{"compound": "tetragonal LuTiSi", "space_group": "P4/nmm", "method": "GGA-PBE", "remark": "without LO-TO splitting", "highest zone-center phonon [cm-1]": 302}